First-principles data

PbSnSTe [No. 8], (010) face, t_film = 10.7 Å by HISS → ionization potential 4.82 eV